Task: estimate the AM05 result for ordered Mg$_{0.5}$Zn$_{0.5}$O in P3m1 (P3m1 ordered phase, 25% dissimilar pairs).
Answer: calculated VBM–CBM gap 1.3 eV
As measured, Mg0.5Zn0.5O (alloy) has a band gap of 4.5 eV (film, metastable solid solution).